| compound | case | functional | remark | bond dissociation energy at 0 K [eV] |
|---|---|---|---|---|
| gas-phase dissociation CH3CF2 → CH2=CF2 + H | parent molecule: 1,1-difluoroethyl radical | CCSD(T)//ωB97X-D3(BJ) | not checked against measurements | 1.66 |
| Co(CO)(N2) + NO dissociation channel of the isolated Co(CO)(NO)(N2) molecule | - | PBE0-D3(BJ)//ωB97X-D3(BJ) | not checked against measurements; the double hybrid and the other functionals disagree | 1.69 |
| gas-phase dissociation HfCpCl3 → HfCl3 + Cp | - | r2SCAN-D4//ωB97X-D3(BJ) | not checked against measurements | 4.31 |
| gas-phase dissociation SiMe3(OCH2CF3) → SiMe3 + OCH2CF3 | - | r2SCAN-D4//ωB97X-D3(BJ) | not checked against measurements | 4.82 |
| unimolecular decomposition of GeFBr2(g) to GeBr2(g) and F(g) | - | ωB97M-V//ωB97X-D3(BJ) | not checked against measurements | 3.23 |
| unimolecular decomposition of Zr(GeH3)Cl3(g) to Zr(GeH3)Cl2(g) and Cl(g) | - | PBE0-D3(BJ)//ωB97X-D3(BJ) | not checked against measurements | 5.07 |
| gas-phase dissociation SbCl2(NMe2) → SbCl2 + NMe2 | - | B2GP-PLYP-D3(BJ)//ωB97X-D3(BJ) | not checked against measurements | 2.44 |
| gas-phase dissociation GaMe2(NHtBu) → GaMe(NHtBu) + CH3 | - | r2SCAN-D4//ωB97X-D3(BJ) | not checked against measurements | 2.98 |
| unimolecular decomposition of SnOCl2(g) to SnOCl(g) and Cl(g) | - | CCSD(T)//ωB97X-D3(BJ) | not checked against measurements | 2.94 |
| gas-phase dissociation C6F14 → n-C4F9 + C2F5 | parent molecule: perfluorohexane | ωB97M-V//ωB97X-D3(BJ) | not checked against measurements | 3.72 |
| gas-phase dissociation SiMe2(iBu) → SiMe(iBu) + CH3 | - | r2SCAN-D4//ωB97X-D3(BJ) | not checked against measurements | 2.78 |
| gas-phase dissociation NMe2Pr → (CH3)2NCHCH2CH3 + H | parent molecule: N,N-dimethylpropylamine | r2SCAN-D4//ωB97X-D3(BJ) | not checked against measurements | 3.66 |
| the gas-phase dissociation Sc(SiMe3)Cl2 → ScCl2 + SiMe3 | - | B2GP-PLYP-D3(BJ)//ωB97X-D3(BJ) | not checked against measurements | 2.44 |
| gas-phase dissociation GaMe(CF3) → Ga(CF3) + CH3 | - | B2GP-PLYP-D3(BJ)//ωB97X-D3(BJ) | not checked against measurements | 1.28 |
| unimolecular decomposition of NiHBr(g) to NiH(g) and Br(g) | - | CCSD(T)//ωB97X-D3(BJ) | not checked against measurements | 2.80 |
| gas-phase dissociation Hf(MeCp)2Me(OMe) → Hf(MeCp)Me(OMe) + MeCp | - | PBE0-D3(BJ)//ωB97X-D3(BJ) | not checked against measurements | 3.93 |